crystal, system, theory, ΔE_mix vs. isostructural 2D GaSe and 2D GaS [meV atom⁻¹]
Ga2SeS, sheet, GGA-PBE, 3.757
Ga6Se5S, sheet, LDA, 1.856